Computed values

Within r2SCAN, CoNi₂Ga₆ in P3̄m1, No. 164 is found to have a net magnetization of 0.00 Bohr magnetons per atom.